Calculated properties

YSbS (space group No. 139)
functional: r2SCAN+rVV10
E_f: -1.6 eV atom⁻¹